[HSE06] Li6NCl3(11-20) surface in P-3m1, no. 164, thickness t = 5.4 Å: computed minimum direct band gap = 2.585 eV
[r2SCAN+rVV10] AsP3 in Cm, no. 8, isolated sheet, 3-layer: computed minimum direct band gap = 0.790 eV
[TASK] SnHfSe3 in P2_1/m, no. 11, isolated sheet, 2-layer: computed minimum direct band gap = 0.796 eV
[HSE06] Ag2SiAs2 in I-42d: computed minimum direct band gap = 0.637 eV, hole conductivity effective mass (directional harmonic mean) = 0.138 m_e